When LaEuPo2 [P4/mmm] (+1.5% shear strain between [001] and [100]) is calculated with PBEsol+SOC, the DOS near E_F (about ±0.2 eV) is 0.721 states/eV per atom, the highest spin magnetic moment among all atomic sites is 6.582 μB and the maximum absolute m_orb over all atomic sites is 0.147 μB.
We ran LDA on VRhGe [F-43m] and found that its ΔE_f is -0.43 eV/atom.
When cubic Sc₂RuNi [Fm-3m, no. 225] is calculated with PET-OMat-S (machine-learned potential) (remark: without LO-TO splitting), the top zone-centre optical mode is 260 1/cm.
We ran HSE06 on hexagonal Pt [P6₃/mmc, no. 194] and found that its frequency of the lowest Γ-point optical mode (negative values denote imaginary frequencies) is -26.95 1/cm.
Measurements on CuInSe2 (phase not stated) find a band gap of 1.04 eV (bulk material). We ran HSE06 on CuInSe2 [P-4m2] and found that its calculated band-gap energy is 0.69 eV.
We ran PET-OMat-S (machine-learned potential) on hexagonal W₂GeC [P6₃/mmc, no. 194] and found that its Hill-averaged shear modulus G_H is 78.60 GPa, its isotropic Young's modulus in the Voigt–Reuss–Hill (VRH) scheme is 211.8 GPa, its single-crystal elastic constant C11 is 299.8 GPa, its single-crystal elastic constant C12 is 167.8 GPa, its single-crystal elastic constant C13 is 198.1 GPa and its single-crystal elastic constant C33 is 378.7 GPa.
We ran PBEsol on cubic HfTaAl₄ [F-43m, no. 216] and found that its frequency of the lowest Γ-point optical mode (negative values denote imaginary frequencies) is 107.4 1/cm, its electron-phonon coupling parameter is 0.307 and its electron MFP at room temperature is 8.658 nm.
When Hf2ZrTiO8 [Cmm2] (-1.2% biaxial strain in the (001) plane) is calculated with r2SCAN, the d_max from Hf to its first coordination shell is 2.101 Å and the ε_⊥ (normal to the (001) plane) is 0.799 %.
When gamma′-Pt₃Al (+1.6% biaxial strain in the (110) plane) is calculated with MEAM (force field) (remark: without LO-TO splitting), the top zone-centre optical mode is 366 1/cm.
When monoclinic Sr₂Ca₄Te₃Se₃ [C2/m, no. 12] is calculated with MS0, the calculated band-gap energy is 2.38 eV.
We ran PET-OMat-S (machine-learned potential) on MoCr5 [C2/m] and found that its Hill-averaged shear modulus G_H is 108.5 GPa, its isotropic Young's modulus in the Voigt–Reuss–Hill (VRH) scheme is 278.0 GPa, its ν_VRH is 0.280, its longitudinal sound velocity v_l (polycrystalline) is 6.676 km s⁻¹, its polycrystalline transverse sound velocity is 3.688 km s⁻¹ and its Θ_D (elastic) is 529.4 K.
We ran HSE06 on tetragonal LaPdGe₂Si [I4mm, no. 107] (+2% biaxial strain in the (100) plane) and found that its calculated band-gap energy is 0.00 eV.
We ran r2SCAN on rhombohedral BeMg₃S₂Se₂ [R3m, no. 160] and found that its calculated band-gap energy is 3.42 eV.
We ran vdW-DF3-opt2 on rhombohedral Be₂Cd₂S₃Te [R3m, no. 160] and found that its calculated band-gap energy is 0.95 eV.
We ran rigid-ion Morse (force field) on pyrite-type SnO₂ (+0.75% shear strain between [110] and [001]) and found that its strain energy E_s is 0.238 meV per atom and its tangential stress is 0.914 GPa.
When monoclinic Ca₂SbN₃ [C2/c, no. 15] is calculated with PET-OMat-S+D3(BJ) (machine-learned potential) (remark: without LO-TO splitting), the top zone-centre optical mode is 651 1/cm.
We ran r2SCAN on TiTaCu [P4/nmm] (at 3 GPa) and found that its volume change is -1.817 %.
We ran PET-OMAD-S (machine-learned potential) on orthorhombic Ta₃GeC [Cmcm, no. 63] and found that its frequency of the lowest Γ-point optical mode (negative values denote imaginary frequencies) is 80.95 1/cm.
When tetragonal SnHg₂MgTe₄ [I-4, no. 82] is calculated with r2SCAN, the frequency of the lowest Γ-point optical mode (negative values denote imaginary frequencies) is 17.47 1/cm.
Experimentally, Sr (Fm-3m) has a Young's modulus of 15.7 GPa and a Poisson's ratio of 0.284. Experimentally, Sr (fcc, Fm-3m) has a shear modulus of 6.08 GPa (298 K, annealed). When body-centered cubic Sr is calculated with LDA, the DOS near E_F (about ±0.2 eV) is 1.000 states/eV per atom, the average v_F is 3.278 10⁵ m/s, the Hill-averaged shear modulus G_H is 8.04 GPa, the isotropic Young's modulus in the Voigt–Reuss–Hill (VRH) scheme is 20.27 GPa, the total energy with respect to the face-centered cubic phase is -5.75 meV per atom and the ν_VRH is 0.261.
When tetragonal SrMg₄Ge₃ [P4/mmm, no. 123] is calculated with PBEsol, the DOS near E_F (about ±0.2 eV) is 0.205 states/eV per atom, the Hill-averaged shear modulus G_H is 37.57 GPa, the isotropic Young's modulus in the Voigt–Reuss–Hill (VRH) scheme is 90.72 GPa, the single-crystal elastic constant C11 is 102.8 GPa, the single-crystal elastic constant C12 is 22.64 GPa and the single-crystal elastic constant C13 is 28.42 GPa.
When β-AuSe (+1.5% uniaxial strain along [001]) is calculated with r2SCAN+D3(BJ) (remark: without LO-TO splitting), the top zone-centre optical mode is 229 1/cm.
We ran WC on TiCrC2 [R3m] and found that its DOS near E_F (about ±0.2 eV) is 0.083 states/eV per atom.
We ran PBEsol on hexagonal ordered ScTe₀.₅Se₀.₅ [P-6m2, no. 187] and found that its DOS near E_F (about ±0.2 eV) is 0.711 states/eV per atom, its average v_F is 3.019 10⁵ m/s, its Hill-averaged shear modulus G_H is 44.80 GPa, its isotropic Young's modulus in the Voigt–Reuss–Hill (VRH) scheme is 113.1 GPa, its isotropically averaged Drude plasma energy is 3.002 eV and its in-plane Drude plasma frequency is 2.874 eV.